Simulation summary

a free-standing (101) slab of tetragonal (P42/nmc) Hf$_{0.5}$Zr$_{0.5}$O$_2$ with 6 cation layers (hkl for a, b, c = 3.6, 3.6, 5.2 Å, Hf and Zr on alternating planes, no adsorbates, 1 Be_Hf and 1 V_O in each 45 Å² surface cell, dopants in the first subsurface cation layer) was studied in r2SCAN on r2SCAN+rVV10 geometries (remark: the same calculation in r2SCAN+rVV10 missed its lab check; the doped film is only metastable; the doped film is only metastable with the dopants in the middle; includes a rearrangement of a face with the dopants in the middle), where its E(Be at site) − E(Be at mid-film), negative if favorable equals -0.922 eV per Be.